Computed values

Task: estimate the DFT-r2SCAN result for ruthenium in Fm-3m, No. 225 (in tension along [211], other stresses relaxed) (remark: past the first instability in r2SCAN).
Answer: bond length d of the most stretched Ru–Ru pair at a tensile strain of 7.5% 2.816 Å, bond length d of the most stretched Ru–Ru pair at a tensile strain of 10% 2.865 Å, bond length d of the most stretched Ru–Ru pair at a tensile strain of 12.5% 2.914 Å, bond length d of the most stretched Ru–Ru pair at a tensile strain of 15% 2.964 Å, bond length d of the most stretched Ru–Ru pair at a tensile strain of 17.5% 3.014 Å and bond length d of the most stretched Ru–Ru pair at a tensile strain of 19% 3.043 Å

Task: estimate the DFT-r2SCAN result for an O atom (bonded to 1 In and 2 Ga at 1.87 to 2.09 Å) in a-InGaZnO (In:Ga:Zn = 1:3:2) (defect-free, quenched sample 8) (remark: such values missed their lab check; a learned potential made the glass).
Answer: C_Q(¹⁷O) 5.78 MHz and EFG asymmetry parameter η 0.14

Q: What does PBE0-D3(BJ)/SMD//B3LYP-D4 give for the aqueous cleavage of the Si-Si bond of SiHF-Si on an edge of a ten-atom cage cut from silicon and capped with H, as on a (100) face (a cluster model of silicon) by water (helped by H3PO4) (3 further explicit waters, etchant at 1 mol/L, associative path) (remark: this method missed its lab check)?
A: The ΔG of the product complex vs. separated reactants (25 °C) is -33.3 kJ mol⁻¹.

Task: estimate the DFT-HSE06 result for Re on Al's site in GaAl7N8 in Cm (an ordered alloy, on the 4b site with 4 N neighbours at a mean 1.89 Å) (remark: spin-orbit coupling matters here, and is left out; less sure for a partly filled d or f shell; a charge may not be stable; the host's gap may be too narrow).
Answer: transition level (4+/3+) above E_v 0.04 eV and transition level (4+/3+) below E_c 5.19 eV

Task: estimate the r2SCAN+rVV10 result for the band of the bend of CH bonded to two C and O (mixed with the umbrella of CH3 bonded to C; 2 modes per cell) at the reacting site after the step O-SiMe3* + AlMe2(OiPr) → O-AlMe(OiPr)* + SiMe4 (earlier: SiMe3(NMe2) binds at O-H and loses NMe2 as HNMe2) on α-cristobalite SiO2(101) with a single-silanol density of 4.9 nm⁻² (1.6 nm² cell) (remark: such values missed their lab check in r2SCAN+rVV10; the product may have lower forms).
Answer: lowest harmonic frequency in the band 1350 cm^-1, highest harmonic normal-mode frequency within the band 1378 cm^-1, harmonic infrared absorption frequency for surface-normal polarisation 1369 cm^-1 and harmonic frequency ω as probed by a surface-parallel IR field 1374 cm^-1

Q: What does a collision-limit estimate on r2SCAN-D4//PBE0-D3(BJ) give for the gas-phase reaction [Cd(OEt)2]2 → 2 Cd(OEt)2 (remark: not checked against measurements)?
A: The log10 of the upper limit to the high-pressure-limit rate constant (s⁻¹) at 200 °C is 2.5.

Task: estimate the DFT-r2SCAN result for Pt at the Si site with added H near the SiO2/Si(001) interface, interface structure 3 (3.4 Å into the Si from interface 1) (remark: one site in one model; this method missed its lab check).
Answer: length of the Pt-H bond, charge -1 1.624 Å, harmonic Pt-H stretch wavenumber, charge state -1 1933 cm^-1, anharmonically corrected Pt-H stretching frequency, q = -1 1828 cm^-1, harmonic Pt-D stretch wavenumber at charge state -1 1371 cm^-1 and anharmonically corrected Pt-D stretch wavenumber for charge state -1 1318 cm^-1

Task: estimate the DD-RSH-CAM result for Cd incorporated on the Zr sublattice in HZO in P-1, No. 2 (an ordered alloy) (remark: this charge state isn't settled).
Answer: nearest-neighbour Cd–O distance, charge state +2 2.13 Å and displacement of Cd from the lattice site in charge state +2 0.29 Å

Task: estimate the rev-vdW-DF2 result for solid BiRh(O2CCF3)4 (molecular crystal, space group Pna21, 4 formula units per primitive cell).
Answer: mass per unit volume 3.209 g cm⁻³, shortest lattice parameter 9.880 Å, lattice constant along the cell axis of intermediate length 12.345 Å and max(a, b, c) 12.965 Å

Q: What does ωB97M-V//ωB97X-D3(BJ) give for the gas-phase protolysis BH(CH3)2 + H2 → BH2CH3 + CH4?
A: The Eckart κ(T) for the highest transition state at T = 100 °C is 2.5, the Eckart κ(T) for the highest transition state at T = 200 °C is 1.7, the Eckart κ(T) for the highest transition state at T = 300 °C is 1.4 and the Eckart κ(T) for the highest transition state at T = 400 °C is 1.3.

Q: What does DD-PBE0 on HSE06 geometries give for Cr on Ti's site in anatase TiO2 in I41/amd (charge 0, spin 1, about C2v symmetry, nucleus: O with 1 Cr at 1.89 Å and 2 Ti at 1.95 to 1.99 Å, 1.89 Å from the atom with the most spin, mean of 2 alike)?
A: The isotropic hyperfine interaction with the oxygen-17 nucleus is 3.83 MHz, the anisotropic ¹⁷O hyperfine coupling constant b (A∥ = a + 2b) is -3.19 MHz, the ¹⁷O C_Q is -3.27 MHz and the atomic spin population (Voronoi partitioning) is -0.001 electrons.

Task: estimate the G0W0@ωB97X-D3(BJ)//ωB97X-D3(BJ) result for gaseous TiF4(AsH3) (name: (arsine)tetrafluorotitanium) (remark: not checked against measurements).
Answer: binding energy of occupied level 7 counted down from the HOMO, degenerate levels counted once 21.8 eV and binding energy of occupied level 8 counted down from the HOMO, degenerate levels counted once 36.0 eV

Q: What does DFT (LDA) give for planar-constrained hexagonal h-AlN with 4.17% of the cations replaced by In and 4.17% by La (stress-free, one quasi-random Al44In2La2N48 cell) (remark: not checked against measurements)?
A: The unit-cell parameter a is 3.333 Å and the cell length c is 4.239 Å.

Q: What does harmonic transition-state theory on RPBE//rev-vdW-DF2 give for dissociation of adsorbed CH2CC into CHCC* and H* on Al-terminated NiAl(100)?
A: The decadic logarithm of the forward rate coefficient in s⁻¹ at 200 °C is 0.6, the decadic logarithm of the forward rate coefficient in s⁻¹ at 300 °C is 2.9, the decadic logarithm of the forward rate coefficient in s⁻¹ at 400 °C is 4.5 and the log10 of the reverse rate constant in s⁻¹ at 300 °C, per site at unit coverages is 0.6.

Task: estimate the r2SCAN+rVV10 result for SrZrO3 perovskite (1 Mg_Zr + 1 O vacancy per 8 f.u.) (lowest arrangement found, stress-free, space group P1) (remark: not checked against measurements).
Answer: fraction of O character at the top of the valence band 0.94, relative contribution of O orbitals to the CB edge 0.38, relative contribution of Sr orbitals to the CB edge 0.35 and relative contribution of Zr orbitals to the CB edge 0.23

Q: What does HSE06 on r2SCAN geometries give for an O atom (bonded to 1 In and 2 Ga; 3.75 Å from the defect) at an O vacancy holding two H (charge 0; as two H on metals; the missing O was bonded to 1 In and 2 Ga; nearest metals Ga at 2.1 Å, In at 2.1 Å, Ga at 2.4 Å, Ga at 3.2 Å and In at 3.7 Å) in amorphous In-Ga-Zn oxide (In:Ga:Zn = 3:2:1) (remark: such values missed their lab check; a learned potential made the glass)?
A: The C_Q(¹⁷O) is 6.17 MHz.

Q: What does r2SCAN on r2SCAN+rVV10 geometries give for a surface O atom (bonded to 2 H and Al; donating an H bond to Br, donating an H bond to O; 0.1 Å above the adsorbate-free surface's top heavy atom) beside reacted HBr (split into Br (with no bond to the surface) and H (on O)) on AlN(10-10) surface with every topmost Al capped by one OH and every topmost N by one H (coverage 1.08 per nm²) (remark: the surface is metastable, as it has a lower form; other products may be lower)?
A: The atoms-in-molecules (AIM) charge on O in the ground state is -1.47 e and the Bader atomic charge q(O) in the core-hole final state, hole charge counted is -0.89 e.

Q: What does r2SCAN+rVV10 give for single Cd atom on freestanding 1T-PtS2 monolayer with one S vacancy in the top S layer (remark: not checked against measurements; assumes that the spin changes freely)?
A: The activation energy for passing through the sheet from above, starting from the landing site is 2.20 eV and the out-of-plane diffusion barrier across the sheet from the bottom side, from the landing site is 1.30 eV.

Q: What does harmonic transition-state theory on optB88-vdW//rev-vdW-DF2 give for the reaction SiCH3* → CH3* + Si* on Si-terminated IrSi(011) (axes b < a < c) precovered with 12.7 Si per nm² (1.57 nm² cell) (remark: the same calculation in rev-vdW-DF2 missed its lab check on clean surfaces' barriers; the surface itself rearranges)?
A: The decadic logarithm of the forward rate coefficient in s⁻¹ at 200 °C is -3.4, the decadic logarithm of the forward rate coefficient in s⁻¹ at 300 °C is -0.5, the decadic logarithm of the forward rate coefficient in s⁻¹ at 400 °C is 1.5 and the log10 of the reverse rate constant in s⁻¹ at 300 °C, per site at unit coverages is -2.8.

Task: estimate the PW6B95-D3(BJ)//ωB97X-D3(BJ) result for the entrance-channel complex of the protolysis HfCl4(g) + CH3C(O)OH(g) → Hf(CH3C(O)O)Cl3(g) + HCl(g) (singlet) (remark: not checked against measurements).
Answer: ΔH(298 K) relative to separated reactants -84.6 kJ mol⁻¹

Task: estimate the HSE06 ΔSCF on r2SCAN+rVV10 geometries result for a surface O atom (bonded to 2 Al, and to W of the adsorbate; 0.1 Å below the adsorbate-free surface's top heavy atom) beside reacted WF6 (split into F5W (on Al and O) and F (on Al)) on clean amorphous Al2O3 surface (coverage 0.90 per nm²) (remark: its lab check passed, but had no case like this; one small patch, and a learned potential made the glass; other products may be lower).
Answer: O 1s binding energy (referenced to the vacuum level of the adsorbate-free surface, calibrated to one measured line) 538.06 eV and O 1s CLS relative to the substrate component 1.23 eV

Q: What does DFT-HSE06 give for substitutional silicon (Si_Al) near the interface in an amorphous Al2O3-on-SiO2 stack, both layers amorphous (1.7 Å into the amorphous Al2O3 from interface 2, at a site bonded to 4 O) (remark: one site in one model; shallow levels aren't counted; includes a wider rearrangement of the stack)?
A: The stable charge state at the a-Al2O3 VBM is 1 e and the stable charge q with the Fermi energy at the amorphous Al2O3 conduction-band edge is -1 e.

Q: What does ωB97X-D3(BJ) give for the reaction of GeCl2F2 with HF to form GeClF3 and HCl in the gas phase?
A: The ΔS‡(298 K, 1 bar) relative to separated reactants on the singlet surface is -138.2 J/(mol K) and the zero-point energy of the singlet transition state relative to the separated reactants is -2.2 kJ mol⁻¹.

Task: estimate the DFT-HSE06 result for interstitial O in amorphous In-Zn oxide (In:Zn = 5:1) (at a site where it rests at charge 0 as a peroxide ion, with O bonded to Zn at 2.02 Å, Zn at 2.04 Å, In at 2.26 Å, and O bonded to In at 2.14 Å, In at 2.15 Å) (remark: a learned potential made the glass; not checked against measurements, and a related check on crystals missed; the RPA puts such levels lower in energy; one site in one model; includes a lasting rearrangement of the glass).
Answer: transition level (0/2-) below E_c 0.52 eV

Task: estimate the r2SCAN ΔSCF on r2SCAN+rVV10 geometries result for a Cl atom (in Cl4Ta; bonded to Ta; one of 3 alike) of reacted TaCl5 (split into Cl4Ta (on Si) and Cl (on Si)) on bare Si(100), with buckled dimers (p(2×2)) (coverage 0.85 per nm²) (remark: not checked against measurements; other products may be lower; less sure, as electrons probably drifted into a level that the hole pulls down).
Answer: core-level Cl 2p3/2 binding-energy shift relative to Cl bonded to Ta in gaseous TaCl5, a mean over 5 such atoms -1.83 eV and final-state relaxation contribution to the Cl 2p3/2 core-level binding-energy shift vs. gaseous TaCl5 (Cl bonded to Ta, mean over 5 such atoms) -1.97 eV

Task: estimate the optB86b-vdW on r2SCAN geometries result for Ir diffusion via vacancies in dititanium nitride in P4_2/mnm, No. 136 (on Ti's site, paired with a vacancy of Ti) (remark: the same calculation in r2SCAN missed its lab check).
Answer: activation energy for diffusion with a frozen-in vacancy concentration 1.67 eV

Q: What does DFT-r2SCAN give for polar orthorhombic (Pca21) HfO2 with Sc on 12.5% of the cation sites and W on 6.25% of the cation sites (stress-free, one quasi-random Hf26Sc4W2O64 cell, uniform polarization reversal with the polar and spacer layers swapping roles) (remark: not checked against measurements)?
A: The E_reversed − E_initial (dopants fixed in place) is -3.1 meV per formula unit and the P_s = ΔP/2 along the c axis is 47.1 μC/cm².

Task: estimate the PBEsol on r2SCAN geometries result for palladium in place of an molybdenum atom in amorphous MoN (mean over sites) (remark: not checked against measurements; a learned potential made the glass; only 1 site gave a value; sites were chosen for an easy hop of the host's atom).
Answer: binding energy with an adjacent molybdenum vacancy, positive when binding is favorable 0.33 eV and ΔE_a vs Mo self-diffusion, vacancy hop (barrier difference − binding) -1.19 eV

Task: estimate the HSE06 ΔSCF on r2SCAN geometries result for the O atom (of those within 4 Å) whose 1s level changes most at an O vacancy holding two H (charge 0) in amorphous Ga-Zn mixed oxide with a molar Ga-to-Zn ratio of 1:2 (remark: not checked against measurements; a learned potential made the glass; some sites include a lasting rearrangement of the glass).
Answer: O 1s core-level shift (CLS) averaged over 7 sites and referenced to the mean O binding energy in the defect-free film -0.21 eV, O 1s core-level binding energy shift relative to the O average in the defect-free film (minimum over 7 sites) -1.24 eV, highest O 1s core-level shift among 7 sites, relative to the mean O 1s binding energy of the defect-free film 0.25 eV and O 1s ΔBE spread (1σ over 7 sites) 0.52 eV

Q: What does DFT-HSE06 give for Be on B's site next to a vacancy of N in BN in F-43m (charge +1, spin 1/2, about C3v symmetry)?
A: The summed spin population Σρ(B) is 0.69 electrons, the summed spin population Σρ(Be) is 0.12 electrons and the summed spin population Σρ(N) is 0.19 electrons.

Q: What does B2GP-PLYP-D3(BJ)//ωB97X-D3(BJ) give for the gas-phase dissociation Pt(CO)2(NMe3) → Pt(CO)2 + NMe3 (remark: not checked against measurements)?
A: The BDE at 0 K is 0.77 eV.

Q: What does PBEsol on r2SCAN geometries give for Ti diffusion via vacancies in trimolybdenum silicide in Pm-3n, No. 223 (on Mo's site, paired with a vacancy of Mo) (remark: not checked against measurements; activation energies built on it missed their lab check)?
A: The activation energy for migration in three dimensions is 3.18 eV and the energy of the highest solute–vacancy exchange transition state above the lowest-energy solute–vacancy pair is 3.00 eV.